a-Al0.5Si0.5O0.39N0.91 on top of Si | dielectric-dependent PBE0 (remark: a learned potential made the glass; this method failed its lab check) | computed gate dielectric bandgap 4.909 eV
Si(110) contacted by CoSi2, with C segregation | r2SCAN | interface energy E_int 1.29 J m⁻²
cubic InAs(100) covered by zinc-blende AlSb(100), lattice match 3 | r²SCAN+rVV10 (remark: this method missed its lab check) | conduction band offset (AlSb relative to InAs) 1.46 eV [measured: the interface of AlSb with InAs: conduction band offset 1.35 eV (AlSb's edge is the higher, InAs Gamma minimum to AlSb X minima)]
InAs0.375P0.625/In0.875Al0.125P on InP(001) | HSE06+SOC | conduction band offset (In0.875Al0.125P relative to InAs0.375P0.625) 0.342 eV | valence band offset (InAs0.375P0.625 relative to In0.875Al0.125P) 0.275 eV | computed bandgap of InAs0.375P0.625 0.956 eV | computed bandgap of In0.875Al0.125P 1.573 eV
Ge in place of Ga at the interface of Pt(001) on GaAs(001), 1.56×10¹⁴ per cm² | r2SCAN (remark: an idealized interface; this method failed its lab check on Si and Ge) | change in n-type Schottky barrier height (doped − undoped) 0.01 eV
AlN(10-10) contacted by PtSi | r2SCAN | interface energy E_int 1.74 J m⁻²
tetragonal AlInP2(112) [zincblende (110)] covered by cubic CdS(110), lattice match 2 | HSE06 (remark: not checked against measurements) | valence band offset (CdS relative to AlInP2) -0.83 eV | conduction band offset (CdS relative to AlInP2) -0.91 eV
P-6m2 WC(10-10) on P4/nmm SmSF(001) | r²SCAN+rVV10 (remark: this method failed a lab check: work of separation) | interface separation energy 1.02 J m⁻²
cubic TiC(100) covered by cubic NdB6(111) | r²SCAN+rVV10 | interface separation energy 1.85 J m⁻² | minimum distance across the interface d_min 1.65 Å | Φ(NdB6) − Φ(TiC) -0.64 eV
P-3m1 CaCd2Sb2(0001) on Imma SiB3(110) | r²SCAN+rVV10 with HSE06 band edges | valence band offset (CaCd2Sb2 relative to SiB3) 0.90 eV | conduction band offset (CaCd2Sb2 relative to SiB3) -0.71 eV
cubic GaAs(110) covered by orthorhombic Al2TiO5(010) | r²SCAN+rVV10 with HSE06 band edges | valence band offset (Al2TiO5 relative to GaAs) -3.70 eV | conduction band offset (Al2TiO5 relative to GaAs) -0.28 eV
orthorhombic K2PtS2(001) covered by monoclinic HfZrO4(001) [ferroelectric hafnia (100)] | r²SCAN+rVV10 | interface separation energy 0.40 J m⁻² | minimum distance across the interface d_min 2.77 Å | interfacial dipole 1.47 eV